Computed values

* Si(100)-(2×1):H (one H on each dimer atom) with 6.8 H per nm² replaced by Cl, 1.18 nm² cell: r2SCAN+rVV10 mean Bader charge (added Cl bonded to 1 Si) -0.76 e, mean Cl-Si bond length (added Cl bonded to 1 Si) 2.058 Å
* rearranged NH₂- and NH-terminated amorphous Si₃N₄ surface at an adsorbed HCl coverage of 5.2 nm⁻², 1.16 nm² cell: r2SCAN+rVV10 (remark: a rebuilt layer, which a real surface needn't reach; one patch of a glass that a learned potential made) mean Bader charge (added Cl bonded to 1 Si) -0.80 e, mean Cl-Si bond length (added Cl bonded to 1 Si) 2.095 Å
* aminated monoclinic HfO2(001), with 3.8 bridging NH2 and 3.8 bridging OH per nm², after replacing 0.9 NH2 per nm² by Br, 1.05 nm² cell: r2SCAN+rVV10 (remark: a rebuilt layer, which a real surface needn't reach; the starting surface has a lower form) mean Bader charge (added Br bonded to 1 Hf) -0.72 e, mean Br-Hf bond length (added Br bonded to 1 Hf) 2.735 Å
* rearranged configuration of a-SiO₂ with surface OH after HCl adsorption at 1.4 molecules/nm², 1.45 nm² cell: r2SCAN+rVV10 (remark: a rebuilt layer, which a real surface needn't reach; one patch of a glass that a learned potential made) mean Bader charge (added H bonded to 1 O) 0.63 e, mean H-O bond length (added H bonded to 1 O) 0.969 Å
* AlN(10-10), with one OH on each top Al and one H on each top N, after replacing 1.1 OH per nm² by F, 0.93 nm² cell: r2SCAN+rVV10 (remark: the starting surface has a lower form) mean Bader charge (added F bonded to 1 Al) -0.90 e, mean F-Al bond length (added F bonded to 1 Al) 1.680 Å
* a rearranged form of bare β-Ga2O3(010), after adsorbing 7.3 HCl per nm², 1.37 nm² cell: r2SCAN+rVV10 (remark: a rebuilt layer, which a real surface needn't reach) mean Bader charge (added H bonded to 1 O) 0.62 e, mean H-O bond length (added H bonded to 1 O) 0.977 Å
* hydroxylated wurtzite ZnO(0001), with 5.6 bridging OH per nm², after replacing 1.8 OH per nm² by Br, 1.08 nm² cell: r2SCAN+rVV10 (remark: a rebuilt layer, which a real surface needn't reach; the polar slab has an unscreened field) mean Bader charge (added Br bonded to 2 Zn) -0.64 e, mean Br-Zn bond length (added Br bonded to 2 Zn) 2.622 Å
* HBr-adsorbed rutile TiO₂(110) (surface density 7.8 HBr nm⁻², no preadsorbed species), 1.15 nm² cell: r2SCAN+rVV10 (remark: sensitive to the slab's thickness) mean Bader charge (added Br bonded to 1 Ti) -0.48 e, mean Br-Ti bond length (added Br bonded to 1 Ti) 2.407 Å